{"compound": "amorphous Si3N4 with 4.3 NH2 and 4.3 NH per nm²", "system": "reaction [C7H5O2]* + HfCl4 → Cl* + [C7H5O2]HfCl3 at a full inhibitor layer of benzoic acid (bound by PhCOOH + NH2* → C7H5O2* + NH3; 4.3 per nm²), less one molecule per cell,, 1.16 nm² cell", "method": "r2SCAN+rVV10", "remark": "one patch of a glass that a learned potential made; the slab has a lower form", "Bader charge of the reacting Si atom at the transition state [e]": 3.09, "Bader charge of the reacting O atom at the transition state [e]": -1.35, "Bader charge of the reacting Hf atom at the transition state [e]": 2.48, "Bader charge of the reacting Cl atom at the transition state [e]": -0.69}
{"compound": "B-Ta2O5", "system": "oxygen-site hydrogen (HO), site 8f (2 × Ta, mean bond length 1.92 Å)", "method": "r2SCAN with HSE06 band edges + a polaron self-interaction correction", "remark": "this method missed its lab check on levels", "zero phonon line (hole capture at charge 0) [eV]": 4.20, "relaxation energy (hole capture at charge 0) [eV]": 0.69, "mean phonon energy (hole capture at charge 0) [meV]": 82, "lower bound on the Huang Rhys factor (hole capture at charge 0)": 8.4, "classical barrier to nonradiative capture (hole capture at charge 0) [eV]": 4.50, "emission width at 300 K (hole capture at charge 0) [eV]": 0.58}
{"compound": "NiSi", "space_group": "Pnma", "system": "randomly placed interstitial C atoms, 6.2 per 100 lattice sites, begun on the site that a DFT search chose", "method": "PBEsol", "remark": "the interstitials may not be on their most stable site; a cell changed shape, which a film might not allow; not fully relaxed", "density [g/cm³]": 5.94, "volume change from the perfect crystal with as many sites (uncertain by 0.5 points or more) [%]": 4.3}
{"compound": "S diffusion within the Σ5 symmetric tilt grain boundary with (210) boundary plane and [001] tilt axis in fcc Ag", "method": "r2SCAN", "remark": "this method missed its lab check", "activation energy including any defect formation (along [1-20]) [eV]": 0.55}
{"compound": "aqueous equilibrium [Ce(H2O)8]³⁺ + HPO4²⁻ ⇌ [Ce(HPO4)(H2O)8]⁺", "system": "ligand, in any protonation state: phosphate", "method": "ωB97M-V/SMD//B3LYP-D4 with 12 explicit outer waters", "remark": "this method missed its lab check; the method's mean absolute error on like measurements is 1.8 log units", "log10 of the binding constant at 25 °C": 5.6, "standard Gibbs energy of reaction at 25 °C [kJ/mol]": -32.2}
{"compound": "an isolated pair of neutral Ge and Tc atoms", "system": "lowest electronic state found", "method": "scalar-relativistic r2SCAN", "energy of the next electron configuration found above the lowest (0.35 Å apart) [eV]": 0.93, "energy of the next electron configuration found above the lowest (0.4 Å apart) [eV]": 0.54, "energy of the next electron configuration found above the lowest (0.45 Å apart) [eV]": 0.93, "energy of the next electron configuration found above the lowest (0.5 Å apart) [eV]": 0.81, "energy of the next electron configuration found above the lowest (1.2 Å apart) [eV]": 0.98, "energy of the next electron configuration found above the lowest (1.4 Å apart) [eV]": 0.10}
{"compound": "atomic H adsorbed on bare Ni(111)", "system": "coverage 1.20 per nm²", "method": "r2SCAN+rVV10", "net Bader charge on the adsorbate [e]": -0.29, "work function change on adsorption [eV]": 0.03, "magnitude of the adsorbate's Hirshfeld spin moment [μB]": 0.01}
{"compound": "gaseous CoC4O4 in the saturated vapor over solid Co2(CO)8", "system": "molecular solid, P21/m, 4 f.u. per primitive cell", "method": "rev-vdW-DF2", "remark": "this method missed its lab check on differences between like compounds; melting and decomposition are ignored; this method overstates metal-organics' vapor pressures, on average over tenfold; this functional's sublimation energies depend on the pseudopotentials", "mole fraction (at the temperature where the vapor pressure is 1 Torr)": 8.6e-10}
{"compound": "amorphous InGaZnO4", "system": "O atom (bonded to 1 In, 1 Ga and 2 Zn; 2.73 Å from the defect) at an O vacancy holding two H (charge +2; as one H on metal and a hydroxyl; the missing O was bonded to 2 In, 1 Ga and 1 Zn; nearest metals Ga at 2.0 Å, In at 2.2 Å, Zn at 2.5 Å, In at 2.5 Å and Zn at 3.2 Å)", "method": "r2SCAN", "remark": "not checked against measurements; a learned potential made the glass; without the cell's charged background, about 0.2 eV higher per unit of positive charge; with the core hole its sign may differ", "initial-state O 1s binding-energy shift (relative to its element's mean in the defect-free film) [eV]": -0.21, "initial-state O 1s binding-energy shift (relative to the same atom without the defect) [eV]": 0.19}
{"compound": "Si(100)-(2×1), with one Cl on each dimer atom", "system": "etch step (*Si)2(*SiCl)SiCl + HF(g) → (*Si)2(*SiCl)SiF + HCl(g) (HF replacing Cl), 1.18 nm² cell", "method": "HSE06-D3(BJ)//r2SCAN+rVV10", "remark": "its k-points omit Γ, so the gap may be too wide", "theoretical gap of the thin slab with its surface states (before the step) [eV]": 1.95, "highest occupied level of the slab (before the step, relative to vacuum) [eV]": -6.55, "lowest unoccupied level of the slab (before the step, relative to vacuum) [eV]": -4.60, "theoretical gap of the thin slab with its surface states (at the transition state) [eV]": 1.94, "theoretical gap of the thin slab with its surface states (after the step, with any gaseous product gone) [eV]": 1.95, "highest occupied level of the slab (after the step, with any gaseous product gone, relative to vacuum) [eV]": -6.61}
{"compound": "HF adsorbed on α-quartz SiO2(10-10) with 7.6 vicinal silanols per nm²", "system": "intact molecule, surface coverage 0.76 nm^-2", "method": "rev-vdW-DF2//r2SCAN+rVV10", "remark": "the same calculation in r2SCAN+rVV10 missed its lab check", "adsorption energy (negative if bound) [eV]": -0.62}
{"compound": "zinc blende ZnO with Sr on 25% of the cation sites", "system": "stress-free, one quasi-random Zn36Sr12O48 cell", "method": "r2SCAN+rVV10", "remark": "not checked against measurements", "lattice constant a [Å]": 4.742}
{"compound": "β-Ga2O3", "system": "sulfur–hydrogen complex (S_O–H_i), charge state +1, 3-fold coordinated O site, C1 symmetry", "method": "PBEsol at r2SCAN's lattice", "remark": "the structure may be metastable in r2SCAN", "bond length H-O (at the defect) [Å]": 0.997, "distance H···O (to the nearest acceptor that the defect's H faces) [Å]": 2.436}
{"compound": "product complex of the gas-phase ligand exchange Pt(CH3)3Cp + AlH3 → PtH(CH3)3 + AlH2Cp", "system": "spin multiplicity 1", "method": "PBE0-D3(BJ)//ωB97X-D3(BJ)", "remark": "not checked against measurements", "enthalpy at 298 K relative to the separated reactants [kJ/mol]": -150.2}
{"compound": "shorted SrRuO3(001)/PbTiO3(001)/SrRuO3(001) MFM stack (tetragonal P4mm ferroelectric, RuO2 electrode termination)", "system": "17 cation planes thick, ending in PbO, cubic perovskite SrRuO3 strained to fit the film, abrupt single-domain model, with Ba in place of all the outermost cations at its top interface, polarized away from the top interface", "method": "TASK on r2SCAN+rVV10 geometries", "remark": "not checked against measurements; sensitive to spin; a band edge is near the Fermi level in r2SCAN+rVV10, so carriers may spill into the film; a band edge is near the Fermi level in r2SCAN+rVV10, so carriers may spill into the film in the reference capacitor", "shift of the top interface's electron barrier from the stoichiometric interface's [eV]": 0.26}
{"compound": "hydrogenated amorphous silicon carbonitride (SiCN:H) with 39% H (modelled as Si36N22C28H54)", "system": "reaction Si-H + H2O → Si-OH + H2 of one molecule with one Si-H bond, at one 1.5 Å bond picked as typical, with the attacked Si bonded to 1 H, 1 N and 2 C, and the leaving H to 1 Si", "method": "r2SCAN on r2SCAN+rVV10 geometries", "remark": "not checked against measurements; the glass is a bond-switching model", "energy of the molecule beside the bond before it reacts (relative to the free gas and the empty glass) [eV]": -0.32}
{"compound": "aqueous oxidation of the Si-H bond of Si(SiH3)3-H (a cluster model of silicon) by H2O2 with NH3", "system": "multi-step oxidation pathway, 3 extra explicit waters, 1 mol L⁻¹ pre-associated etchant", "method": "ωB97M-V/SMD//B3LYP-D4", "remark": "this method missed its lab check; probably too high, as this functional overestimates saddles with a long O-O bond", "Gibbs energy barrier at 25 °C (largest rise from the reactants or any minimum reached first) [kJ/mol]": 128.3, "log10 of the Eyring rate per bond in s⁻¹ (25 °C, 1 mol/L of preassociated etchant)": -9.7}
{"compound": "wurtzite GaN", "space_group": "P6_3mc", "system": "phosphorus–phosphorus complex (PN–PN), charge 0, atom: N with 4 Ga at 1.92 to 1.95 Å, 3.3 Å from the defect", "method": "r2SCAN ΔSCF", "remark": "such values missed their lab check", "core-level N 1s binding-energy shift (relative to the perfect crystal) [eV]": -0.09, "initial-state part of the N 1s shift (relative to the perfect crystal) [eV]": -0.08, "final-state (screening) part of the N 1s shift (relative to the perfect crystal) [eV]": -0.01}
{"compound": "gas-phase ion-pair formation e⁻ + NbCl4(SMe) → NbCl4⁺ + SMe⁻ + e⁻", "method": "PBE0-D3(BJ)//ωB97X-D3(BJ)", "remark": "not checked against measurements", "thermochemical threshold energy at 0 K [eV]": 8.14}
{"compound": "cubic RuAl", "space_group": "Pm-3m", "system": "freestanding 0.78 nm (111) film, thickness 9 atomic layers, two Al-terminated surfaces, plus an ordered top-side N adlayer, areal density 6.5 at./nm²", "method": "r2SCAN", "remark": "this method missed its lab check on elements' work functions; the adsorbed layer is unstable against desorbing as molecules", "work function (mean of the top and bottom faces) [eV]": 4.47}
{"compound": "gaseous MoF5(NEt2)", "method": "PBE0-D3(BJ)", "shortest Mo-F distance (centre to ligand) [Å]": 1.845, "longest Mo-F distance (centre to ligand) [Å]": 1.863, "Mo-N distance (centre to ligand) [Å]": 1.906, "intrinsic atomic orbital charge on the central Mo [e]": 2.17, "Bader charge on the central Mo [e]": 3.10}
{"compound": "anatase (TiO2)", "system": "titanium-site germanium (GeTi), charge +1, spin 1/2, about Cs symmetry, nucleus: Ge with 6 O at 1.83 to 1.97 Å, part of the defect, 1.97 Å from the atom with the most spin", "method": "r2SCAN on HSE06 geometries", "quadrupole coupling eQVzz/h of ⁷³Ge [MHz]": 12.8, "net spin on the atom (in its Voronoi cell) [electrons]": -0.009}
{"compound": "pristine MgO (100) facet", "system": "surface Mg atom (bonded to 5 O, and to O of the adsorbate; 0.1 Å above the adsorbate-free surface's top heavy atom) beside intact adsorbed MeOH, coverage 0.71 × 10¹⁴ cm⁻²", "method": "PBEsol ΔSCF on r2SCAN+rVV10 geometries", "core-level Mg 2p3/2 binding-energy shift (relative to the substrate's own line) [eV]": 0.58}
{"compound": "an O vacancy with 2 N in place of 2 O beside it near the interface of amorphous Al2O3 on amorphous InGaZn4O7", "system": "0.2 Å into the amorphous Al2O3 from interface 1", "method": "TASK", "remark": "one site in one model; one charge is only metastable; includes a wider rearrangement of the stack; the same calculation in HSE06 missed its lab check", "transition level above valence band of amorphous InGaZn4O7 (0/-1) [eV]": 3.39}
{"compound": "amorphous Al2O3 with 7.2 OH per nm²", "system": "reaction [C4H11O3Si]* + Mo(CO)6 → [C4H11O3Si]Mo(CO)5* + CO at a full inhibitor layer of butyltrihydroxysilane (bound by Si(nBu)(OH)3 + OH* → SiC4H11O3* + H2O; 3.6 per nm²), less one molecule per cell,, 1.11 nm² cell, gas at 10 Pa", "method": "transition-state theory on HSE06-D3(BJ)//r2SCAN+rVV10", "remark": "not checked against measurements; one patch of a glass that a learned potential made; the reference layer relaxed to a lower form; the slab has a lower form; with estimated vibrations", "log10 of the net rate per site in s⁻¹, ignoring competing reactions (150 °C)": -8.3, "log10 of the net rate per site in s⁻¹, ignoring competing reactions (250 °C)": -6.7, "log10 of the net rate per site in s⁻¹, ignoring competing reactions (350 °C)": -5.6}
{"compound": "m-ZrO2", "system": "zirconium-site scandium (ScZr)", "method": "HSE06", "remark": "this charge state isn't settled", "distance from the Sc atom to its nearest neighbour, O (charge -1) [Å]": 2.07, "displacement of the Sc atom from the lattice site (charge -1) [Å]": 0.03}
{"compound": "the coherent interface of Cu(111) with two sheets of h-BN", "system": "matched at 1:1 surface cells, rotated by 0°, BN strained by 0.7% and 0.7%", "method": "rev-vdW-DF2", "remark": "not checked against measurements; an idealized interface", "work of cleaving inside the Cu, leaving its interfacial layer attached [J/m²]": 2.69}
{"compound": "clean Ge(001)-(2×1)", "system": "reaction BCl3(g) → BCl2* + Cl* (dissociative adsorption; the two halves go to neighbouring atoms of two dimers in one row) at whichever two nearby dimer atoms give the lowest path (bare Ge and bare Ge), 2.56 nm² supercell", "method": "RPBE//r2SCAN+rVV10", "remark": "not checked against measurements", "adsorption energy before reaction (negative if bound) [eV]": -0.04, "reaction energy (from the separated reactants to the product) [eV]": -0.44}
{"compound": "interstitial H at the metastable form of the coincidence interface of C54 TiSi2(001) with N-terminated wurtzite AlN(000-1)", "system": "one solute in every 0.79 nm², 4:9 surface cells coincident, 0.1° twist, AlN lattice strained by 2.5% and 1.9%, axes ordered from a (shortest) to c (longest)", "method": "RPBE", "remark": "not checked against measurements; an idealized interface, with no sites tried inside the AlN; the clean interface may be only metastable", "segregation energy from an interstitial site in bulk TiSi2 (negative if bound) (most stable site) [eV]": -0.84}
{"compound": "rhombohedral LaAlO3", "system": "diffusion of oxygen-site nitrogen via oxygen vacancies, path: the lowest for long-range travel, charge +1", "method": "PBEsol", "remark": "an unconfirmed saddle; not checked against measurements", "migration barrier [eV]": 1.28}
{"compound": "Al", "space_group": "Fm-3m", "system": "in biaxial tension in (110), equal strains in the plane, free along its normal", "method": "RPBE", "mean in-plane true stress (at 0.8% biaxial strain) [GPa]": 0.94, "mean in-plane true stress (at 2% biaxial strain) [GPa]": 2.25, "mean in-plane true stress (at 4% biaxial strain) [GPa]": 4.24, "mean in-plane true stress (at 6% biaxial strain) [GPa]": 5.90, "mean in-plane true stress (at 8% biaxial strain) [GPa]": 7.29, "mean in-plane true stress (at 10% biaxial strain) [GPa]": 8.38}
{"compound": "HfCl4 adsorbed on fluorinated wurtzite ZnO(0001), with 5.6 bridging F per nm²", "system": "coverage 0.92 per nm², intact", "method": "rev-vdW-DF2//r2SCAN+rVV10", "remark": "not checked against measurements; the slab has an unscreened polarization field; a bond of the surface opens", "adsorption energy (negative if bound) [eV]": -2.52}